Computed values

1. double perovskite Ba₂EuSbO₆: r²SCAN0 spin magnetic moment of Eu 5.88 μ_B
2. filled skutterudite EuRu₄Sb₁₂: r²SCAN+rVV10 spin magnetic moment of Eu 6.86 μ_B